First-principles data

At the r²SCAN level, Al16 B1 Co8 [R-3m] (no spin) shows a formation energy of -0.27 eV per atom. At the r²SCAN level, G-phase Ti6Co7Al16 shows a root-mean-square Fermi velocity of 1.57 10⁵ m/s, a plasma frequency along a of 1.69 eV, a plasma frequency along b of 1.69 eV and a plasma frequency along c of 1.69 eV. At the r2SCAN+rVV10 level, Cd2 P3 Pb2 Sb1 [C2] shows a density of 6.16 g/cm³, an energy above competing phases of 180 meV/atom, a cohesive energy of 2.73 eV/atom and a states at Fermi level of 0.00 per eV per atom. At the an optimally tuned hybrid with spin-orbit coupling level, Cd2 Se3 Te1 Zn2 [C2] shows a computed band gap of 2.07 eV. At the r²SCAN level, the (001) facet of Ca1 Ge2 Mn2 [I4/mmm] shows an adsorption energy of H by r2SCAN of -0.257 eV, an adsorption energy of CO by r2SCAN of -0.58 eV and an adsorption energy of H less that of CO by r2SCAN of 0.32 eV. According to HSE, In1 O19 Ta7 [P-6c2] has a computed band gap of 3.65 eV. According to r²SCAN, the (101) facet of Ag2 Cu1 P1 Se4 [I-4] has a surface energy of 0.25 J/m². At the RPBE level, the (10-10) facet of Ge1 Hf3 N2 [P63/mmc] shows an adsorption energy of whole N2 in RPBE of -0.52 eV. At the r²SCAN level, Cd2ZnS3 [Imm2] shows a density of 4.60 g/cm³, an energy above competing phases of 12 meV/atom and a cohesive energy of 2.92 eV/atom. At the r²SCAN level, an interstitial P atom (P(i)) in Pd1 Pt6 Sc1 [P4/mmm] (remark: sensitive to the k-mesh) shows a binding energy of one added P atom of 0.16 eV. According to DD-r2SCANH with spin-orbit coupling, As4 Ca3 [Fdd2] has an excess of the least direct gap over the band gap by DD-r2SCANH of 0.29 eV. At the r²SCAN level, Cs2LiLuCl6 [Fm-3m] shows a density of 3.88 g/cm³, an energy above competing phases of -18 meV/atom and a cohesive energy of 3.95 eV/atom. At the the RPA on parting layers (on PBEsol's orbitals, with r2SCAN+rVV10's spacing and relaxation) level, Bi3 Br7 Se1 [P3m1] shows an exfoliation energy by the RPA of 10.3 meV/Å². According to HSE, BaCaSn [Pnma] has a volume of 38.3 Å³ per atom. According to r²SCAN, Ge1 O20 Ti9 [C2/m] has a magnetic moment of 0.00 μB per atom. According to r²SCAN, the (130) facet of Ir1 Os2 [Cmcm] (slab: large) has an adsorption energy of S by r2SCAN of -2.60 eV.